Computed values

* β-Si3N4 (space group P63/m), interstitial Si, charge -1, spin 1/2, about Cs symmetry, nucleus: N with 3 Si at 1.73 to 1.75 Å, 2.96 Å from the atom with the most spin, mean of 2 alike: HSE06 principal component of A(¹⁴N) with the smallest absolute value 2.00 MHz, intermediate-magnitude principal value of the ¹⁴N hyperfine tensor 2.04 MHz, largest-magnitude principal value of the ¹⁴N hyperfine tensor 5.43 MHz, core-polarization contribution to the ¹⁴N isotropic hyperfine coupling constant -0.97 MHz
* wurtzite AlN (space group P63mc), vacancy of Al next to a vacancy of N, charge +3, spin 3/2, about Cs symmetry, nucleus: N with 4 Al at 1.89 Å, 2.88 Å from the atom with the most spin, mean of 2 alike: HSE06 (remark: a state with opposed spins is lower; the ground state is unsure) principal component of A(¹⁴N) with the smallest absolute value 0.38 MHz, intermediate-magnitude principal value of the ¹⁴N hyperfine tensor 0.41 MHz, largest-magnitude principal value of the ¹⁴N hyperfine tensor 3.00 MHz, core-polarization contribution to the ¹⁴N isotropic hyperfine coupling constant -0.80 MHz
* wurtzite GaN (space group P6$_{3}$mc, No. 186), Fe$_{Ga}$–H$_{i}$ center, charge 0, spin 2, about Cs symmetry, nucleus: N with 3 Ga at 1.92 to 1.94 Å and 1 Fe at 1.94 Å, 1.94 Å from the atom with the most spin: HSE06 principal component of A(¹⁴N) with the smallest absolute value 1.52 MHz, intermediate-magnitude principal value of the ¹⁴N hyperfine tensor 2.07 MHz, largest-magnitude principal value of the ¹⁴N hyperfine tensor 3.32 MHz, core-polarization contribution to the ¹⁴N isotropic hyperfine coupling constant -1.05 MHz
* Si2N2O (space group Cmc21), vacancy of Si, charge +1, spin 1/2, about C1 symmetry, nucleus: N with 3 Si at 1.72 to 1.74 Å, 2.48 Å from the atom with the most spin: HSE06 (remark: the state is in doubt) principal component of A(¹⁴N) with the smallest absolute value 0.91 MHz, intermediate-magnitude principal value of the ¹⁴N hyperfine tensor 1.04 MHz, largest-magnitude principal value of the ¹⁴N hyperfine tensor 31.9 MHz, core-polarization contribution to the ¹⁴N isotropic hyperfine coupling constant -10.1 MHz
* corundum (Al$_{2}$O$_{3}$), N$_{O}$–H$_{i}$ center, charge +1, spin 1/2, about C1 symmetry, nucleus: N with 1 H at 1.03 Å and 4 Al at 1.93 to 2.22 Å, part of the defect and with the most spin: HSE06 principal component of A(¹⁴N) with the smallest absolute value -17.6 MHz, intermediate-magnitude principal value of the ¹⁴N hyperfine tensor -17.7 MHz, largest-magnitude principal value of the ¹⁴N hyperfine tensor 88.4 MHz, core-polarization contribution to the ¹⁴N isotropic hyperfine coupling constant -34.7 MHz